{"formula": "amorphous In-Ga-Zn-O (In:Ga:Zn = 2:1:3)", "case": "H on metal at an O vacancy holding two H (charge 0)", "xc": "r2SCAN meta-GGA", "remark": "such values missed their lab check, which had only other elements; a learned potential made the glass", "mean abs(C_Q) for ²H over 14 sites [MHz]": 0.059, "lowest absolute value of C_Q(²H) across 14 sites [MHz]": 0.033, "upper end of the range of ²H C_Q magnitudes at 14 sites [MHz]": 0.089, "SD (1σ) of abs(C_Q) for ²H over 14 sites [MHz]": 0.016, "magnitude of the ²H quadrupole coupling constant C_Q (e²qQ/h), mean of 4 sites bonded to 2 In [MHz]": 0.047, "²H NQCC magnitude abs(C_Q), averaged over the 3 sites where it is bonded to 1 In and 1 Zn [MHz]": 0.053}
{"formula": "amorphous In-Ga-Zn-O (In:Ga:Zn = 2:3:1)", "case": "H on metal at an O vacancy holding one H (charge -1; with two electrons trapped on metals)", "xc": "r2SCAN meta-GGA", "remark": "such values missed their lab check, which had only other elements; a learned potential made the glass; some sites may ionize in a larger cell; some sites aren't minima in HSE06; some sites include a lasting rearrangement of the glass; most sites are probably less stable than at charge +1", "mean abs(C_Q) for ²H over 30 sites [MHz]": 0.066, "lowest absolute value of C_Q(²H) across 30 sites [MHz]": 0.033, "upper end of the range of ²H C_Q magnitudes at 30 sites [MHz]": 0.110, "SD (1σ) of abs(C_Q) for ²H over 30 sites [MHz]": 0.020, "magnitude of the ²H quadrupole coupling constant C_Q (e²qQ/h), mean of 7 sites bonded to 1 Ga [MHz]": 0.078, "magnitude of the ²H quadrupole coupling constant C_Q (e²qQ/h), mean of 3 sites bonded to 2 Ga [MHz]": 0.090}